formula; symmetry; case; method; result
RbSn; I41/acd, no. 142; -; r2SCAN; LTC in the direction of easiest heat flow at 300 K from the phonon Boltzmann equation at the r2SCAN level 0.29 W/m-K
Zn3Al2S6; C2, no. 5; temperature: 300; r2SCAN; "LTC in the direction of easiest heat flow at 300 K from the phonon Boltzmann equation at the r2SCAN level 11.91 W/m-K; mean κ_lat at 300 K with no phonon–isotope scattering (r2SCAN phonon BTE) 11.07 W/m-K; four-phonon contribution to the total scattering rate of heat-carrying phonons at 300 K (BTE, r2SCAN) 7.4 %; cutoff MFP giving half of the total lattice thermal conductivity at 300 K by the BTE with the r2SCAN meta-GGA 213.0 nm; κph,a (300 K, r2SCAN BTE) 11.12 W/m-K; lattice contribution to the thermal conductivity along b at 300 K (Boltzmann transport, r2SCAN meta-GGA) 9.88 W/m-K"